{"compound": "Na3Nd2PaTe6", "space_group": "C2/m", "system": "Nd 3d core level, reference: fcc neodymium, in space group 225", "method": "DFT-r2SCAN", "binding energy shift ΔE_B [eV]": 1.43, "initial-state component of the XPS chemical shift [eV]": 1.39, "screening contribution to the core-level shift [eV]": 0.03}
{"compound": "Ta3AsP6O24", "space_group": "R3", "method": "DFT-r2SCAN", "elastic tensor component C11 [GPa]": 104, "elastic tensor component C12 [GPa]": 30.1, "elastic tensor component C13 [GPa]": 38.3, "elastic tensor component C33 [GPa]": 72.5, "elastic tensor component C44 [GPa]": 47.4, "elastic tensor component C14 [GPa]": -11.0}
{"compound": "La8O8Te3Se", "space_group": "P4/mmm", "system": "at 300 kelvin", "method": "DFT-r2SCAN", "phonon frequency below which 50% of the heat is carried for a grain size of 100 nm [1/cm]": 80, "phonon frequency below which 90% of the heat is carried for a grain size of 100 nm [1/cm]": 349}
{"compound": "VB2O4", "space_group": "C2/c", "system": "at 600 kelvin", "method": "r²SCAN+U", "phonon frequency below which 50% of the heat is carried for a grain size of 100 nm [1/cm]": 179, "phonon frequency below which 90% of the heat is carried for a grain size of 100 nm [1/cm]": 597}
{"compound": "La2CuGaS5", "space_group": "Cmc21", "method": "DFT-r2SCAN", "spontaneous electric polarisation (P_s) [μC/cm2]": 32.3, "upper-bound estimate of the polarization reversal barrier E_b [meV per atom]": 60.2, "upper bound on the polar well depth [meV per atom]": 54.4, "upper bound on the ideal switching field [MV/cm]": 35.5, "E_nonpolar − E_polar [meV per atom]": 54.4}
{"compound": "ZrCoBi", "space_group": "F-43m", "method": "DFT-r2SCAN", "remark": "signs depend on the cell's orientation", "piezoelectric stress coefficient e14 [C/m²]": -0.79}
{"compound": "Y2HfS5", "space_group": "Pnma", "method": "DFT-r2SCAN", "maximum polar-mode LO frequency ω_LO [1/cm]": 367}
{"compound": "BaNiO3-type BaTiSe3", "method": "r²SCAN with spin–orbit coupling", "remark": "The undoped crystal's own electrons and holes change the coefficient by 10 μV/K or more up to 10²¹ per cm³ at 300 K, up to 10²¹ at 600 K and up to 10²¹ at 900 K, and the second set's often at heavier doping and lower temperature too. Those values, of which some even have their sign reversed, hang on the overlap, and on giving electrons and holes the same relaxation time. r2SCAN can close a real gap. HSE06 gives these bands no gap", "intrinsic Seebeck coefficient at 300 K [uV/K]": -28, "intrinsic Seebeck coefficient at 600 K [uV/K]": -13, "intrinsic Seebeck coefficient at 900 K [uV/K]": 13}
{"compound": "CdSnSbAs", "space_group": "Cc", "system": "holes", "method": "r²SCAN with spin–orbit coupling", "remark": "The undoped crystal's own electrons and holes change the coefficient by 10 μV/K or more up to 10¹⁹ per cm³ at 300 K, up to 10¹⁹ at 600 K and up to 10²⁰ at 900 K, and the second set's often at heavier doping and lower temperature too. Those values, of which some even have their sign reversed, hang on the gap, and on giving electrons and holes the same relaxation time. r2SCAN usually makes a gap too narrow. HSE06 gives these bands a gap of 0.09 eV", "(PF/τ)_max (300 K) [×10¹⁰ W/(m K² s)]": 5.1, "(PF/τ)_max (600 K) [×10¹⁰ W/(m K² s)]": 19, "(PF/τ)_max (900 K) [×10¹⁰ W/(m K² s)]": 38}
{"compound": "La2Ru5Ga9", "space_group": "I4/mmm", "method": "DFT-r2SCAN", "ω_p [eV]": 2.3, "rms Fermi velocity [×10⁶ m/s]": 0.36, "logarithmic average phonon frequency ω_log [meV]": 15, "ħω̄_2 [meV]": 18, "λ⟨ω²⟩ [meV²]": 76, "phonon energy at which the cumulative electron-phonon coupling λ(ω) reaches half its total [meV]": 17}
{"compound": "Hf3O3N2", "space_group": "Cm", "method": "DFT-r2SCAN", "refractive index for light polarized at θ = 55° from z and φ = 0° from x": 2.200, "refractive index for light polarized at θ = 35° from z and φ = 180° from x": 2.261, "refractive index for polarisation parallel to the b-axis": 2.262}
{"compound": "LiTaO3", "space_group": "Cmcm", "system": "hole carriers", "method": "r²SCAN with spin–orbit coupling", "thermoelectric power (TEP) at 300 K with doping of 1e+18 per cubic centimetre [uV/K]": 671, "thermoelectric power (TEP) at 300 K with doping of 1e+19 per cubic centimetre [uV/K]": 473, "thermoelectric power (TEP) at 300 K with doping of 1e+20 per cubic centimetre [uV/K]": 277, "thermoelectric power (TEP) at 300 K with doping of 1e+21 per cubic centimetre [uV/K]": 109}